Relaxed structures from a DFT study of the aqueous cleavage of the Ge-H bond of GeH2(GeH3)-H (a cluster model of germanium) by NH2O⁻; 3 further explicit waters

They can include metastable forms and fragments. Learned potentials proposed many of the starting structures.

The reactants' complex (2 Ge, 14 H, 1 N and 4 O atoms, charge -1, singlet), relaxed in B3LYP-D4 in a continuum of water:
21
pbc="F F F"
Ge 0.792 -2.314 1.341
Ge 1.988 -0.363 0.518
H 3.499 -0.531 0.791
O -1.489 0.809 -0.11
N -0.885 2.037 -0.523
O -1.128 -0.993 -1.901
O -1.31 0.622 2.448
O -0.389 1.501 -3.155
H 1.442 -3.602 0.79
H -0.689 -2.305 0.921
H 0.86 -2.369 2.882
H 1.793 -0.18 -0.999
H 1.521 0.923 1.229
H -1.524 2.798 -0.266
H -0.05 2.184 0.058
H -1.253 -0.281 -1.166
H -0.327 -1.473 -1.646
H -0.368 0.479 2.621
H -1.376 0.682 1.424
H -0.571 0.547 -3.046
H -0.538 1.83 -2.212

The products' complex (2 Ge, 14 H, 1 N and 4 O atoms, charge -1, singlet), relaxed in B3LYP-D4 in a continuum of water:
21
pbc="F F F"
Ge 1.012 -1.766 1.501
Ge 0.677 -1.407 -0.892
H 2.219 1.887 1.477
O -0.493 0.295 -0.533
N -1.791 0.068 -0.012
O -0.091 2.804 -1.19
O -2.802 2.63 -0.177
O 1.865 -2.889 -1.43
H 0.768 -3.246 1.888
H 0.097 -0.902 2.402
H 2.473 -1.445 1.896
H -0.59 -2.02 -1.546
H 1.575 -0.419 -1.669
H -1.688 -0.351 0.922
H -2.235 -0.66 -0.588
H -0.216 1.836 -0.935
H 0.545 3.149 -0.546
H -1.972 3.002 -0.533
H -2.554 1.665 -0.067
H 1.673 1.498 1.116
H 1.53 -3.73 -1.084

An intermediate (2 Ge, 14 H, 1 N and 4 O atoms, charge -1, singlet), relaxed in B3LYP-D4 in a continuum of water:
21
pbc="F F F"
Ge 1.845 -0.128 0.522
Ge 0.621 0.72 -1.413
H 0.688 2.294 -0.913
O 0.578 -1.302 -2.262
N -0.225 -2.212 -1.516
O -0.535 2.915 1.317
O -1.398 -1.633 0.867
O -2.479 0.854 1.455
H 3.282 0.455 0.52
H 1.991 -1.666 0.589
H 1.206 0.327 1.857
H 1.381 0.966 -2.743
H -0.924 0.631 -1.432
H -0.965 -2.555 -2.139
H 0.35 -3.038 -1.315
H -0.055 2.727 0.479
H 0.121 2.738 2.009
H -0.935 -1.785 -0.027
H -0.729 -1.851 1.533
H -1.778 1.537 1.398
H -2.04 0.004 1.216

An intermediate (2 Ge, 14 H, 1 N and 4 O atoms, charge -1, singlet), relaxed in B3LYP-D4 in a continuum of water:
21
pbc="F F F"
Ge -1.6 0.369 -2.378
Ge 0.027 2.029 -1.656
H -0.786 -2.279 0.928
O 0.732 1.293 -0.105
N 1.729 2.154 0.479
O -1.142 0.146 1.655
O 1.345 -1.451 -0.215
O 0.065 -3.415 2.967
H -2.263 0.865 -3.677
H -0.897 -0.972 -2.647
H -2.676 0.184 -1.295
H -0.555 3.392 -1.231
H 1.233 2.234 -2.594
H 2.569 1.57 0.55
H 1.413 2.302 1.443
H -1.032 -0.814 1.397
H -0.511 0.609 1.064
H 1.189 -0.483 -0.215
H 0.523 -1.813 0.226
H 0.906 -2.977 3.167
H -0.268 -2.942 2.137
